With BEEF-vdW, on RPBE's structures, we obtain for Sc2MnNi3(10-10) (P6_3/mmc, No. 194) an adsorption energy of OH by BEEF-vdW of -2.22 eV, an adsorption energy of Cl by BEEF-vdW of -2.70 eV and an adsorption energy of Cl less that of OH by BEEF-vdW of -0.48 eV.
Calculations on L21 Ni2CuSn(110) with BEEF-vdW, on RPBE's structures yield an adsorption energy of OH by BEEF-vdW of -0.01 eV, an adsorption energy of Cl by BEEF-vdW of -1.05 eV and an adsorption energy of Cl less that of OH by BEEF-vdW of -1.05 eV.
Calculations on the (101) surface of Cu3AsSe2S2 (C2) with BEEF-vdW, on RPBE's structures yield an adsorption energy of OH by BEEF-vdW of 0.50 eV, an adsorption energy of OOH by BEEF-vdW of 3.79 eV and an adsorption energy of OH less that of OOH by BEEF-vdW of -3.29 eV.
Calculations on Zr2Ni6Cu(20-1) (C2/m, No. 12) with BEEF-vdW, on RPBE's structures yield an adsorption energy of OH by BEEF-vdW of -2.10 eV.
Calculations on Cu2IrGa(111) (P4/mmm, No. 123) with BEEF-vdW, on RPBE's structures yield an adsorption energy of OH by BEEF-vdW of 0.15 eV, an adsorption energy of Cl by BEEF-vdW of -0.93 eV and an adsorption energy of Cl less that of OH by BEEF-vdW of -1.08 eV.